{"compound": "MgZn4VO6", "space_group": "C2/m", "method": "r2SCAN+U", "G [GPa]": 82, "modulus of elasticity in tension [GPa]": 215}